Relaxed structures from a DFT study of these cases:
- a 2-atom Re cluster on monolayer WS2
- a single Re adatom on monolayer WS2
- a 3-atom Re cluster on monolayer WS2
- a 4-atom Re cluster on monolayer WS2
- a 5-atom Re cluster on monolayer WS2
- a 6-atom Re cluster on monolayer WS2

They can include metastable forms and reference structures, such as a clean host or a free molecule. Learned potentials proposed many of the starting structures, and made any amorphous part.

A slab (Re6S32W16, net moment 4 μB), relaxed in r2SCAN+rVV10:
54
Lattice="12.6804 0 0 6.3402 10.9816 0 0 0 21.6" pbc="T T F"
S 1.585 0.915 2.005
S 4.729 0.922 1.984
S 7.925 0.915 1.961
S 11.121 0.923 1.984
S 3.167 3.662 2.017
S 6.321 3.68 1.985
S 9.53 3.679 1.985
S 12.684 3.662 2.017
S 4.755 6.406 2.005
S 7.925 6.414 1.99
S 11.096 6.406 2.005
S 14.265 6.402 2.017
S 6.347 9.147 1.99
S 9.503 9.147 1.99
S 12.674 9.125 1.984
S 15.857 9.124 1.984
W 7.925 2.8 3.512
W 12.633 10.954 3.511
W 15.897 10.954 3.511
W 1.585 2.739 3.579
W 4.761 2.742 3.568
W 11.091 2.743 3.568
W 3.175 5.494 3.579
W 6.356 5.507 3.562
W 9.495 5.507 3.562
W 12.675 5.494 3.579
W 4.777 8.242 3.562
W 7.925 8.236 3.564
W 11.074 8.241 3.562
W 14.266 8.242 3.568
W 6.347 10.96 3.562
W 9.504 10.96 3.562
S 7.925 0.915 4.899
S 1.585 0.902 5.133
S 3.169 3.661 5.14
S 12.682 3.661 5.14
S 4.766 6.413 5.133
S 7.925 6.416 5.14
S 11.084 6.412 5.133
S 14.266 6.404 5.14
S 6.349 9.147 5.14
S 9.502 9.146 5.14
S 4.728 0.9 5.174
S 11.122 0.9 5.174
S 6.34 3.691 5.174
S 9.511 3.692 5.175
S 12.654 9.135 5.174
S 15.877 9.136 5.173
Re 6.613 0.157 6.655
Re 9.237 0.159 6.655
Re 7.926 2.431 6.653
Re 6.704 1.621 8.613
Re 9.143 1.62 8.617
Re 14.264 10.489 8.616

A slab (Re6S32W16, net moment 2 μB), relaxed in PBEsol:
54
Lattice="12.5852 0 0 6.2926 10.8991 0 0 0 21.4378" pbc="T T F"
S 4.729 0.857 1.944
S 3.161 3.615 1.92
S 12.55 3.658 1.939
S 1.573 0.9 1.98
S 7.868 0.902 1.965
S 11.009 0.891 1.962
S 6.318 3.649 1.965
S 9.428 3.648 1.958
S 4.746 6.385 1.955
S 7.875 6.368 1.987
S 11.001 6.367 1.985
S 14.146 6.36 1.976
S 6.309 9.097 1.97
S 9.443 9.074 1.991
S 12.587 9.063 1.988
S 15.715 9.087 1.965
W 12.583 0.002 3.547
W 4.752 2.681 3.476
W 7.878 2.723 3.527
W 10.986 2.72 3.508
W 14.123 2.755 3.475
W 12.573 5.448 3.547
W 3.169 5.452 3.484
W 6.292 5.468 3.547
W 17.307 8.208 3.521
W 9.446 10.893 3.544
W 12.593 10.887 3.539
W 15.726 10.897 3.538
W 9.438 5.444 3.554
W 7.863 8.181 3.559
W 11.013 8.17 3.564
W 14.169 8.169 3.55
S 3.174 3.596 4.949
S 4.73 0.903 5.096
S 7.867 0.911 5.107
S 10.998 0.917 5.102
S 6.258 3.628 5.141
S 9.44 3.62 5.11
S 12.531 3.632 5.107
S 11.016 6.348 5.131
S 4.73 6.405 5.098
S 7.863 6.359 5.126
S 6.284 9.091 5.119
S 9.436 9.09 5.129
S 12.6 9.079 5.122
S 15.734 9.087 5.118
S 1.571 0.946 5.156
S 14.178 6.314 5.167
Re 1.589 1.802 7.316
Re 3.208 3.514 7.251
Re 12.963 3.725 7.322
Re 5.492 4.1 7.292
Re 14.616 5.532 7.291
Re 4.417 6.099 7.311

A slab (Re6S32W16, net moment 2 μB), relaxed in rev-vdW-DF2:
54
Lattice="12.6932 0 0 6.3466 10.9926 0 0 0 21.6218" pbc="T T F"
S 3.188 3.646 1.945
S 1.587 0.909 2.002
S 4.769 0.869 1.966
S 7.936 0.91 1.985
S 11.103 0.9 1.982
S 6.369 3.679 1.988
S 9.51 3.679 1.978
S 12.66 3.688 1.962
S 4.785 6.437 1.978
S 7.942 6.422 2.01
S 11.096 6.42 2.008
S 14.269 6.414 1.998
S 12.695 9.14 2.008
S 6.362 9.174 1.992
S 9.524 9.152 2.013
S 15.851 9.165 1.984
W 4.793 2.703 3.51
W 11.079 2.743 3.538
W 14.243 2.776 3.508
W 3.194 5.501 3.517
W 12.69 0.001 3.575
W 7.946 2.746 3.554
W 6.347 5.514 3.579
W 9.519 5.49 3.584
W 12.682 5.497 3.578
W 11.108 8.24 3.594
W 14.292 8.24 3.578
W 7.931 8.251 3.59
W 17.454 8.28 3.55
W 9.528 10.986 3.574
W 12.702 10.981 3.566
W 15.86 10.991 3.566
S 3.2 3.627 4.986
S 4.773 0.906 5.135
S 7.934 0.918 5.144
S 11.092 0.923 5.139
S 9.519 3.65 5.149
S 12.638 3.664 5.145
S 4.769 6.46 5.138
S 1.583 0.951 5.196
S 6.316 3.659 5.183
S 7.932 6.414 5.165
S 11.11 6.404 5.171
S 14.299 6.371 5.213
S 6.337 9.171 5.158
S 9.518 9.167 5.168
S 12.708 9.157 5.16
S 15.868 9.167 5.155
Re 3.231 3.547 7.314
Re 1.604 1.827 7.391
Re 13.079 3.758 7.388
Re 5.527 4.133 7.371
Re 14.749 5.576 7.36
Re 4.458 6.146 7.379

A slab (Re6S32W16, net moment 4 μB), relaxed in PBEsol:
54
Lattice="12.5852 0 0 6.2926 10.8991 0 0 0 21.4378" pbc="T T F"
S 7.866 0.908 1.936
S 1.573 0.909 1.973
S 4.69 0.921 1.951
S 11.042 0.92 1.951
S 3.142 3.635 1.985
S 12.589 3.635 1.985
S 6.267 3.653 1.951
S 9.464 3.653 1.951
S 4.719 6.357 1.974
S 7.866 6.366 1.957
S 11.012 6.358 1.973
S 14.158 6.353 1.985
S 6.3 9.078 1.957
S 9.432 9.078 1.957
S 12.581 9.051 1.951
S 15.736 9.05 1.951
W 4.723 2.723 3.546
W 11.009 2.723 3.545
W 7.866 2.789 3.481
W 6.309 5.464 3.535
W 9.422 5.464 3.535
W 4.74 8.181 3.535
W 7.866 8.174 3.538
W 10.992 8.181 3.535
W 14.158 8.178 3.545
W 6.297 10.878 3.535
W 9.434 10.878 3.535
W 12.529 10.867 3.48
W 15.787 10.867 3.481
W 1.573 2.719 3.552
W 3.151 5.452 3.552
W 12.58 5.452 3.552
S 7.866 0.908 4.864
S 1.573 0.892 5.109
S 3.141 3.636 5.119
S 12.59 3.636 5.119
S 4.733 6.366 5.109
S 7.866 6.365 5.119
S 10.998 6.366 5.109
S 14.158 6.352 5.119
S 6.299 9.079 5.119
S 9.432 9.079 5.119
S 4.689 0.897 5.157
S 11.042 0.896 5.156
S 6.287 3.665 5.157
S 9.444 3.665 5.156
S 12.56 9.062 5.156
S 15.757 9.062 5.156
Re 6.546 0.147 6.572
Re 9.184 0.146 6.576
Re 7.865 2.431 6.575
Re 6.654 1.604 8.563
Re 9.075 1.607 8.561
Re 14.158 10.409 8.563

A slab (Re6S32W16, net moment 3.9 μB), relaxed in rev-vdW-DF2:
54
Lattice="12.6932 0 0 6.3466 10.9926 0 0 0 21.6218" pbc="T T F"
S 1.587 0.917 1.996
S 4.732 0.925 1.973
S 7.933 0.916 1.961
S 11.134 0.925 1.972
S 3.169 3.666 2.007
S 6.325 3.684 1.973
S 9.541 3.684 1.973
S 12.697 3.666 2.007
S 4.759 6.412 1.996
S 7.933 6.42 1.979
S 11.107 6.412 1.996
S 14.28 6.408 2.007
S 12.687 9.132 1.973
S 15.873 9.132 1.972
S 6.353 9.156 1.979
S 9.513 9.156 1.979
W 7.933 2.814 3.516
W 12.636 10.96 3.516
W 15.924 10.96 3.515
W 1.587 2.743 3.583
W 4.764 2.746 3.573
W 11.102 2.746 3.573
W 3.178 5.499 3.583
W 6.362 5.511 3.565
W 9.504 5.511 3.565
W 12.689 5.499 3.583
W 7.933 8.244 3.566
W 14.28 8.249 3.573
W 4.78 8.251 3.565
W 11.086 8.251 3.565
W 6.351 10.972 3.565
W 9.515 10.972 3.565
S 7.934 0.916 4.902
S 1.587 0.902 5.15
S 4.772 6.419 5.15
S 11.094 6.419 5.15
S 4.729 0.904 5.192
S 11.137 0.903 5.192
S 3.17 3.666 5.159
S 6.342 3.697 5.192
S 9.524 3.697 5.192
S 12.696 3.666 5.159
S 7.933 6.422 5.157
S 14.28 6.409 5.159
S 12.667 9.14 5.192
S 15.893 9.14 5.192
S 6.355 9.156 5.157
S 9.512 9.156 5.157
Re 6.616 0.156 6.684
Re 9.25 0.156 6.684
Re 7.933 2.437 6.684
Re 6.707 1.624 8.654
Re 9.159 1.624 8.654
Re 14.28 10.493 8.654
